Calculated properties

| Compound | Space group | Method | Remark | Energy of mixing from CoAg2Cu2 and CoIn2Cu2 in the I4/mmm structure [meV/atom] |
|---|---|---|---|---|
| Co2InAg3Cu4 | Amm2 | DFT-PBEsol | doubtful: the cell and its end members may not have kept one structure | -35.89 |